Simulation summary

compound	symmetry	system	theory	remark	result
tetragonal Ni$_4$Co$_4$N	#139	+1.2% axial strain in the [001] direction	HSE06	doubtful	strain energy 0.977 meV atom⁻¹; stress along the uniaxial loading direction (positive for tension) 2.398 GPa
cubic Ca$_3$GeO$_5$	#215	biaxial ε$_∥$ = -0.5%, (001) plane	PBEsol	-	strain energy 0.230 meV atom⁻¹; mean in-plane normal stress in the tension-positive convention -0.443 GPa
orthorhombic Hg$_2$Cd$_2$MgTe$_5$	#44	(001) in-plane biaxial strain of +4.5%, no out-of-plane cell relaxation	PET-OMat-S (machine-learned potential)	-	strain energy 30.20 meV atom⁻¹; mean in-plane normal stress in the tension-positive convention 2.663 GPa
cubic Li$_7$Pt	#225	(001) in-plane biaxial strain of +3%, no out-of-plane cell relaxation	MS-B86bl	-	strain energy 3.632 meV atom⁻¹; mean in-plane normal stress in the tension-positive convention 1.518 GPa
cubic AlMn	#221	(001) in-plane biaxial strain of +2.4%, no out-of-plane cell relaxation	HSE06	doubtful	strain energy 8.609 meV atom⁻¹; mean in-plane normal stress in the tension-positive convention 4.058 GPa
NbVMo4	P21/m	+2.4% biaxial strain in the (001) plane, other dimensions held	PET-OMAD-S (machine-learned potential)	-	strain energy 26.35 meV atom⁻¹; mean in-plane normal stress in the tension-positive convention 10.98 GPa
tetragonal Fe$_5$Mn$_2$Ti	#139	biaxial ε$_∥$ = -3%, (001) plane	SevenNet-l3i5 (machine-learned potential)	-	strain energy 19.77 meV atom⁻¹; mean in-plane normal stress in the tension-positive convention -11.01 GPa
BaAl2ZrO6	P21/c	-1.2% biaxial strain in the (001) plane	MACE-MPA-0 (machine-learned potential)	-	strain energy 2.093 meV atom⁻¹; mean in-plane normal stress in the tension-positive convention -1.979 GPa
tetragonal MoTiN	#109	+2% axial strain in the [110] direction	PET-OMat-S (machine-learned potential)	-	strain energy 2.814 meV atom⁻¹; stress along the uniaxial loading direction (positive for tension) 3.673 GPa
orthorhombic MnSO$_4$	#63	biaxial ε$_∥$ = -3.6%, (001) plane	PET-OMat-S (machine-learned potential)	-	strain energy 13.65 meV atom⁻¹; mean in-plane normal stress in the tension-positive convention -4.756 GPa
triclinic Pt$_2$SnZrSe$_8$	#1	biaxial ε$_∥$ = -1%, (001) plane	r2SCAN+rVV10	-	strain energy 1.440 meV atom⁻¹; mean in-plane normal stress in the tension-positive convention -0.925 GPa
B1 AlN	-	uniaxial strain ∥ [001]: +1.5%, transverse dimensions constant	CHGNet 0.3.0+D3(BJ) (machine-learned potential)	-	strain energy 2.222 meV atom⁻¹; stress along the uniaxial loading direction (positive for tension) 5.141 GPa